4H-SiC (P63mc), interstitial C, 4H polytype, charge +1, spin 1/2, about C1 symmetry, nucleus: C with 4 Si at 1.84 to 1.90 Å, 2.79 Å from the atom with the most spin; DD-PBE0 on HSE06 geometries; carbon-13 contact hyperfine coupling 23.1 MHz; ¹³C anisotropic hyperfine parameter b (A∥ = a + 2b) 4.35 MHz; Voronoi spin population of the atom 0.042 electrons